{"formula": "Mg2AuAlTe4", "sg": "I-42m", "xc": "MACE-MPA-0 (machine-learned potential)", "cell volume per atom [Å^3/atom]": 32.7}